r2SCAN on r2SCAN+rVV10 geometries predicts that a C atom (in C8H21HfO4; bonded to 2 H, O and C; C-O 1.42 Å, C-C 1.51 Å; one of 3 alike) of reacted Hf(OEt)4 (turned into C8H21HfO4 (with H from the slab, on O)) on hydroxylated α-cristobalite SiO2(101) (single silanols, 4.9 OH/nm²) (surface concentration Γ = 0.61 nm⁻²) (remark: other products may be lower) has a net Bader charge of the carbon atom in the ground state of 0.53 e, a q_Bader(C) with the core hole (hole charge included) of -0.56 e, an increase in the adsorbate's Bader electron population with the core hole (an overestimate of the charge transfer) of 0.07 and a difference between the highest and lowest initial-state C 1s shifts of like atoms of 0.24 eV.